DFT results

Calculations on a disordered solid solution of TeS (S content 25.3%) [P3$_1$21, No. 152] with r2SCAN+rVV10 yield a volume of 32.0 Å³/atom. Calculations on a disordered solid solution of Al$_3$InC$_3$ [R-3m, No. 166] with DFT (r2SCAN) yield a volume of 12.8 Å³/atom.